Task: estimate the DFT (r2SCAN) result for rhombohedral B2NSb (R3m, #160).
Answer: formation energy 0.76 eV per atom

Task: estimate the SevenNet-l3i5 (machine-learned potential) result for trigonal Al3N2Sb (P3m1, #156).
Answer: formation energy -0.68 eV per atom